Simulation summary

Ba3Sr (P-6m2), (11-20) surface, 8.6 Å film; HSEsol; work function: 2.36 eV
MnZrGe, (001) surface slab, about 14 Å thick (on the ordered crystal's own axes), with Ti for the outermost Zr; HSEsol; work function: 4.38 eV
MnMoV2 (Fm-3m), (110) facet, 4.2 Å film; optB86b-vdW; work function: 4.61 eV
IrHf2Si2, (100) surface slab, about 8 Å thick (on the ordered crystal's own axes), with Ru for the outermost Ir; HSE06; work function: 4.32 eV
La2ScTe2S2 (I4/mmm), (100) surface, 9.5 Å film; r2SCAN+D3(BJ)-ATM; work function: 3.13 eV
Ir4Ti4Zr5 (I4/m), (110) facet, 22.4 Å film; r2SCAN; work function: 3.45 eV
CaLi2Ge (Fm-3m), (110) facet, 11.6 Å film; LDA; work function: 3.19 eV
La2NiGa6 (Fm-3m), (111) surface, 5.1 Å film; r2SCAN; work function: 2.94 eV
Au5Ag6Sn (Immm), (001) surface, 18.4 Å film; PBEsol; work function: 4.68 eV
Ga3AuHf3 (C2/m), (100) facet, 9.6 Å film; SCAN+rVV10; work function: 4.25 eV
AuZr2Ge2 (P4/mbm), (100) facet, 6.8 Å film; HISS; work function: 3.44 eV
ordered Hf0.5Zr0.25Ti0.25N (P3m1), (11-20) facet, 6.2 Å film; SOGGA; work function: 3.72 eV